1. [In(C6H18N4)(H2O)2]³⁺ complex in water, octahedral, singlet, ligand bound by 4 amine N; ligand, in any protonation state: triethylenetetramine: B3LYP-D4/C-PCM with 12 explicit outer waters mean bond length from In to the ligand's amine N 2.288 Å, mean bond length from In to water 2.249 Å, number of hydrogen bonds donated to the outer waters 9, number of hydrogen bonds accepted from the outer waters 1